Simulation summary

Calculations on a C atom (in C3H9Si; bonded to 3 H and Si; one of 3 alike) of reacted SiMe3Cl (split into C3H9Si (on O) and Cl (with no bond to the surface)) on amorphous Al2O3 with 7.2 OH per nm² (coverage 0.90 per nm²) with r²SCAN on r²SCAN+rVV10 geometries (remark: one small patch, and a learned potential made the glass; the surface is metastable, as it has a lower form; other products may be lower) yield a ground-state Bader charge of C of -0.71 e, an atoms-in-molecules (AIM) charge on C with the core vacancy present and its charge counted of -1.40 e and a Bader electron gain ΔN of the adsorbate in response to core ionization (overestimates the transferred charge) of 0.08.
Calculations on the reaction Hf(NMe2)4 → C8H23HfN4* + H* (by C-H scission; Hf(NMe2)4 = tetrakis(dimethylamido)hafnium) at a full inhibitor layer of 1,3-dimethylimidazol-2-ylidene (bound by IMe → C5H7N2* + ½ H2; 3.4 per nm²), less one molecule per cell, on bare Cu(111) (1.48 nm² cell) with rev-vdW-DF2//r²SCAN+rVV10 (remark: not checked against measurements; a product has no bond to the surface, and might desorb; the inhibitors move aside, over an unknown barrier) yield a reaction energy from the separated reactants to the adsorbed products of 0.61 eV.